At the MACE-MPA-0 (machine-learned potential) level, Pd8SnGe (C2/m, monoclinic) shows a bulk modulus B of 135 GPa. According to r2SCAN meta-GGA, ScPd2Ga2 (P-3m1, trigonal) has a phonon-limited basal-plane resistivity at 300 K of 21.39 micro-ohm cm, a c-axis electron-phonon resistivity at 300 K of 8.044 micro-ohm cm, an electron-phonon coupling constant λ of 0.324 and an electron MFP at 300 K of 11.56 nm. According to HSE06 hybrid DFT, YSc2In3Te6 (C2/m, monoclinic) has an enthalpy of formation of -1.06 eV atom⁻¹. According to HSE06 hybrid DFT, Mn4S3Te (Cm, monoclinic) (same cell size and shape as Cd4S3Te) has a total magnetic moment per atom of 2.50 μ_B/atom. At the r2SCAN meta-GGA level, Y2Mn2CoCuGe4 (C222) shows an atomic volume of 17.1 Å3/atom. At the r2SCAN meta-GGA level, TiNH (F-43m, cubic) (same cell size and shape as ZrNH) shows a theoretical minimum direct band gap of 0.781 eV. At the PET-OMat-S (machine-learned potential) level, HfCoGe2 (P4/nmm, tetragonal) shows an enthalpy of formation of -0.49 eV atom⁻¹. According to rVV10, HCoO2 (Cmc2_1, orthorhombic) has an enthalpy of formation of -1.17 eV atom⁻¹.